When Pb$_{4}$ZnSe$_{5}$ (R$\bar{3}$m, rhombohedral) is calculated with GFN1-xTB (tight binding) (remark: without LO-TO splitting), the highest zone-center phonon is 189 cm⁻¹.
We ran DFT (r2SCAN) on Co$_{2}$Ir (Fd$\bar{3}$m, cubic) and found that its elastic constant C44 is 117.8 GPa, its largest spin moment on one atom is 2.102 μB, its Poisson's ratio (Hill average) is 0.325, its longitudinal speed of sound in a polycrystal is 5.347 km/s, its transverse speed of sound in a polycrystal is 2.721 km/s and its elastic Debye temperature is 395.2 K.
We ran DFT (r2SCAN) on Ni$_{5}$Pd$_{4}$CoFe (Cm, monoclinic) (+3% biaxial strain in the (001) plane, other dimensions held) and found that its density of states within about 0.4 eV of the Fermi level is 0.872 states/eV per atom, its spin polarisation near the Fermi level is -67.57 %, its largest spin moment on one atom is 3.340 μB, its energy relative to the unstrained cell is 28.18 meV/atom and its mean in-plane stress, positive in tension is 11.00 GPa.
When AgPSe (Pnma) (+0.8% biaxial strain in the (001) plane) is calculated with DFT (r2SCAN), the density of states within about 0.4 eV of the Fermi level is 0.125 states/eV per atom, the energy relative to the unstrained cell is 0.565 meV/atom and the mean in-plane stress, positive in tension is 0.520 GPa.
We ran GFN1-xTB (tight binding) on Ge$_{3}$SiC$_{2}$ (Cm, monoclinic) (at 7.5 GPa) and found that its volume is 15.0 Å³ per atom.
When NiFeCaSi$_{2}$ (I$\bar{4}$m2, tetragonal) is calculated with r²SCAN-L, the volume is 15.0 Å³ per atom.
We ran DFT (LDA) on K$_{3}$SeO$_{4}$F (I4/mcm, tetragonal) (+0.75% shear strain between [100] and [001]) and found that its calculated band gap is 3.97 eV.
When InCo$_{2}$MnN (P4/mmm, tetragonal) (+1.6% uniaxial strain along [001], other dimensions held) is calculated with DFT (PBEsol), the density of states within about 0.2 eV of the Fermi level is 0.938 states/eV per atom, the spin polarisation near the Fermi level is -17.98 %, the largest spin moment on one atom is 2.452 μB, the magnetocrystalline anisotropy (positive for an easy axis) is -0.102 meV/atom, the magnetocrystalline anisotropy per volume (positive for an easy axis) is -1.434 MJ/m³ and the orbital moment of the most magnetic element is 0.018 μB.
We ran DFT (PBEsol) on FePSe (Immm) (on the lattice of TiPSe) and found that its density of states within about 0.2 eV of the Fermi level is 0.818 states/eV per atom, its spin polarisation near the Fermi level is -31.14 % and its largest spin moment on one atom is 1.375 μB.
When C3H6CrN2O6 (P21/m) (-0.75% biaxial strain in the (001) plane) is calculated with r²SCAN+rVV10, the longest distance from Cr to its first shell of neighbours is 1.561 Å.
We ran DFT (PBEsol) on Al$_{5}$Mn$_{2}$Sc (I4/mmm, tetragonal) and found that its density of states within about 0.4 eV of the Fermi level is 0.444 states/eV per atom and its largest spin moment on one atom is 2.201 μB.
We ran GLLB-SC on Mg$_{2}$Sn$_{2}$SSe$_{3}$ (P3m1, trigonal) and found that its hole mass (harmonic mean over directions) is 0.640 m_e.
When Nb6NiCu (Pm-3) is calculated with DFT (r2SCAN), the density of states within about 0.2 eV of the Fermi level is 1.273 states/eV per atom, the shear modulus (Hill average) is 79.36 GPa, the Young's modulus (Hill average) is 208.1 GPa, the elastic constant C11 is 344.2 GPa, the elastic constant C12 is 103.8 GPa and the elastic constant C44 is 59.74 GPa.
When AlLaF$_{6}$ (Fm$\bar{3}$m, cubic) (-1% uniaxial strain along [110]) is calculated with DFT (PBEsol), the calculated smallest direct gap is 6.788 eV.
We ran SevenNet-l3i5 (machine-learned potential) on Cd$_{7}$Pd$_{3}$ (Im$\bar{3}$m, cubic) and found that its longitudinal speed of sound in a polycrystal is 3.044 km/s, its transverse speed of sound in a polycrystal is 1.102 km/s and its elastic Debye temperature is 133.4 K.
We ran DFT (r2SCAN) on Al$_{23}$Ta$_{4}$ (P6$_{3}$/mmc, hexagonal) (on the lattice of V4Al23) and found that its lowest optical phonon at the zone centre (negative if imaginary) is 63.96 cm⁻¹.